AgGaTe<sub>2</sub>(110)/AlSb(110) interface; r²SCAN+rVV10 (remark: not checked against measurements); valence offset (film less substrate) -0.10 eV; conduction offset (film less substrate) -0.74 eV